* amorphous oxide with a metal composition of In:Ga:Zn = 3:1:2, O atom (bonded to 3 In and 1 Ga; 3.38 Å from the defect) at an O vacancy holding one H (charge -1; as H on metal; the missing O was bonded to 2 In, 1 Ga and 1 Zn; nearest metals Zn at 1.9 Å, Ga at 2.0 Å, In at 2.1 Å, In at 2.4 Å and Ga at 3.4 Å): r2SCAN (remark: not checked against measurements; a learned potential made the glass; it may ionize in a larger cell; metals trap two of the electrons, and in HSE06 such forms are almost never as stable as charge +1; without the cell's charged background, about 0.2 eV higher per unit of positive charge; with the core hole its sign may differ) O 1s XPS binding energy shift (initial-state approximation) referenced to the mean of all O sites in the defect-free film 0.27 eV, initial-state ΔBE(O 1s) vs. the same atom without the defect 0.08 eV
* amorphous oxide with a metal composition of In:Ga:Zn = 10:1:1, O atom (bonded to 3 In at 2.05 to 2.08 Å), no defects, quench #4: LAK on r²SCAN geometries (remark: such values missed their lab check; a learned potential made the glass) NQCC C_Q for ¹⁷O 4.57 MHz
* gas-phase dissociation MoCl4(NEt2) → MoCl3(NEt2) + Cl: ωB97M-V//ωB97X-D3(BJ) (remark: not checked against measurements) bond dissociation energy (BDE) at 0 K 2.23 eV
* the aqueous equilibrium [Cu(H2O)4]⁺ + C2H4NO2⁻ ⇌ [Cu(C2H4NO2)(H2O)] + 3 H2O, ligand, in any protonation state: glycinate: ωB97M-V/SMD//B3LYP-D4 with 12 explicit outer waters plus a DLPNO-CCSD(T) correction found without them (remark: the same calculation in ωB97M-V/SMD missed its lab check; the method's mean absolute error on like measurements is 2.3 log units) log₁₀ K_bind (25 °C) 8.9
* alpha-Al2O3 [R-3c], Sb on Al's site, charge -2, atom: Al with 6 O at 1.88 to 2.21 Å, 2.7 Å from the defect: r2SCAN Al Bader charge q (ground state) 2.46 e, defect-induced change in the Bader charge on aluminum -0.05 e
* freestanding Hf0.5Zr0.5O2 membrane with (011) faces and 8 cation layers, derived from the polar oIII polymorph (Pca2_1), c as the polar axis, Hf and Zr alternating plane by plane, 37 Å² slab cell with 1 × (F replacing O on its negative face plus F⁻ added on its positive face): r²SCAN+rVV10 (remark: the same calculation in HSE06 missed its lab check; the k-mesh can miss a band edge) ionisation energy from the bulk band edge (polarisation's positive face) 8.62 eV, ionisation energy I from bulk Ev at the surface with negative bound charge 6.59 eV
* amorphous oxide with a metal composition of In:Ga:Zn = 2:1:2, O atom (bonded to 2 In and 1 Zn at 1.91 to 2.22 Å), no defects, quench #1: r²SCAN with semicore states (remark: such values missed their lab check; a learned potential made the glass) NQCC C_Q for ¹⁷O 3.12 MHz
* wurtzite AlN carrying Mg on the cation sublattice at 2.08% site occupancy and O on the anion sublattice at 2.08% site occupancy, zero stress, single Al47MgN47O SQS, monodomain state: LDA (remark: not checked against measurements) C11 389 GPa, C12 143 GPa, C13 113 GPa, C33 361 GPa, C44 114 GPa
* the aqueous cleavage of the Ge-O bond of Ge(OH)2F-OSiH3 (a cluster model of SiGe's oxide) by F⁻, 3 further explicit waters, etchant at 1 mol/L, associative path: LC-ωPBE-D3(BJ)/SMD//B3LYP-D4 (remark: this method missed its lab check) G(reactant complex) − G(separated reactants) at 25 °C 20.0 kJ mol⁻¹, relative Gibbs energy of TS1 (Ge-F formation, 25 °C, separated reactants taken as zero) 30.1 kJ mol⁻¹, ΔG(INT1, adduct) at 25 °C relative to separated reactants -12.0 kJ mol⁻¹, free energy of the second transition state (formation of the Ge–O bond) relative to the isolated reactants at 25 °C 16.3 kJ mol⁻¹, relative Gibbs energy of the adduct INT2 (25 °C, separated reactants as zero) 9.8 kJ mol⁻¹, ΔG(separated reactants → TS3) at 25 °C with 2 H transfers in TS3 43.0 kJ mol⁻¹
* gas-phase reaction YCl3(PH3) → YCl3 + PH3: PBE0-D3(BJ) (remark: not checked against measurements) bond strength as the dissociation enthalpy at T = 298 K 84.6 kJ mol⁻¹, entropy of reaction, ΔS_rxn (T = 298 K, P = 1 bar) 129 J/(mol K)
* orthorhombic antipolar ZrO2 (space group No. 61, Pbca) containing bismuth on 6.25% of its cation sites and charge-balancing oxygen vacancies on 1.56% of its O sites, relaxed lattice parameters and positions (zero stress), one Zr30Bi2O63 SQS, no configurational averaging: LDA (remark: not checked against measurements) shortest cell edge in the pseudocubic setting 5.001 angstrom, median of the three pseudocubic lattice parameters 5.065 angstrom, long-axis lattice parameter of the pseudocubic cell 5.237 angstrom
* reaction V(SiH3)3(g) → V(SiH3)2(g) + SiH3(g): r²SCAN-D4//ωB97X-D3(BJ) (remark: not checked against measurements) bond dissociation energy (BDE) at 0 K 1.65 eV
* the reaction CH3C(O)CHCC* → CH2C(O)CHCC* + H* on Si-terminated CoSi2(111): r²SCAN+rVV10//rev-vdW-DF2 (remark: the same calculation in rev-vdW-DF2 missed its lab check; the surface itself rearranges) barrier height from the adsorbed reactant to the transition state 1.25 eV
* gas-phase negative ion formation via e⁻ + CoCl(CO) → Co(CO) + Cl⁻: r²SCAN-D4//ωB97X-D3(BJ) (remark: not checked against measurements) thermochemical onset at 0 K 1.12 eV
* parallel bilayer of InSe with its upper layer shifted 1/6 of the cell's long diagonal from AbbA AbbA stacking, at +1% biaxial strain, sites lettered from the bottom, anions in capitals, AbbA BccB is at 1/3: r²SCAN+rVV10 (remark: not checked against measurements) E − E(AbbA BccB) 58.73 meV per unit cell, vertical distance between the nearest atomic planes of adjacent layers 3.561 angstrom, electrostatic potential offset between vacuum plateaus (top minus bottom) 1.4 mV
* a-SiO2 with a surface OH coverage of 4.1 per nm², reaction O-H* + butanal → O-(butanal·H)*, supercell area of 1.45 nm²: optB88-vdW//r²SCAN+rVV10 (remark: r2SCAN+rVV10 missed its lab check on barriers; one patch of a glass that a learned potential made; the slab has a lower form) ΔE‡ (from the adsorbed state) 1.25 eV, apparent activation energy relative to the separated reactants -0.12 eV
* an adlayer of CH3 on Ru(0001), 1.02 nm² cell: rev-vdW-DF2 work function at a coverage of 1.0 per nm² 4.92 eV, Bader net charge per adsorbed species (mean) at 1.0/nm² -0.29 e, work function at a coverage of 2.9 per nm² 4.31 eV, Bader net charge per adsorbed species (mean) at 2.9/nm² -0.31 e, work function at a coverage of 3.9 per nm² 4.04 eV, Bader net charge per adsorbed species (mean) at 3.9/nm² -0.32 e
* Y5Pd2In4 [Pbam], r2SCAN structure, axes c < a < b: LAK + Boltzmann transport with a constant mean free path (remark: not checked against measurements) [ρ(B) − ρ(0)]/ρ(0) (orbital, B ⊥ J, mean of three axes, Bλ = 100 T nm) 3.4 %, [ρ(B) − ρ(0)]/ρ(0) (orbital, B ⊥ J, mean of three axes, Bλ = 1000 T nm) 73 %, longitudinal orbital MR (three-axis average, field × mean free path = 100 T nm) 1.4 %, longitudinal orbital MR (three-axis average, field × mean free path = 1000 T nm) 19 %
* Ruddlesden-Popper phase Sr2HfO4, cell relaxed at zero pressure: LDA (remark: not checked against measurements) energy relative to 1 perovskite SrHfO3 + 1 rock-salt SrO 112.2 meV per formula unit
* one excess Li atom in hydrogenated a-SiN at 20 at.% H, q = +1 e, Fermi level in mid-gap, arithmetic mean over the global-minimum sites of the cells: r2SCAN (remark: not checked against measurements; the glass is a bond-switching model; the glass settled further in some cells) E_sol vs. bulk Li -1.15 eV, E_sol (ref. free Li atom) -2.72 eV
* reaction Mo(PhMe)2(g) + 7 HCHO(g) → Mo(s) + 7 C2H2(g) + 7 CO(g) + 8 H2(g): rev-vdW-DF2 (remark: this method missed its lab check, putting depositions too far uphill) reaction energy without zero-point or thermal corrections 19.31 eV, Gibbs free energy of reaction at 200 °C and 1 bar partial pressure of each gas 7.49 eV, Gibbs free energy of reaction at 300 °C and 1 bar partial pressure of each gas 5.46 eV, Gibbs free energy of reaction at 400 °C and 1 bar partial pressure of each gas 3.40 eV
* lone Mn atom on a substrate-free pristine GaS single layer, at the relaxed adatom position: r²SCAN+rVV10 (remark: this method missed its lab check) atom–sheet distance, measured from the sheet's mid-plane 4.12 angstrom
* breakdown of the cyclopentadienyl complex Al(N(CH3)2)2(Cp) into Al(N(CH3)2)(Cp) and N(CH3)2 (all adsorbed) on the aluminum/rhodium-terminated (110) face of RhAl: optB88-vdW//rev-vdW-DF2 (remark: the same calculation in rev-vdW-DF2 missed its lab check) barrier height from the adsorbed reactant to the transition state 0.55 eV, ETS relative to the gas-phase reactant -2.16 eV
* freestanding ZrO2 membrane with (101) faces and 8 cation layers, derived from the polar oIII polymorph (Pca2_1), polar axis along c, under -3% biaxial strain, 1 OH⁻ adsorbed on the positive surface and 1 H⁺ on the negative surface per 35 Å² cell: r²SCAN+rVV10 (remark: not checked against measurements; rough, as the bare film leaves this phase) E_ads per charge pair put on the faces of the bare film by taking up H2O (negative if favourable) -2.950 eV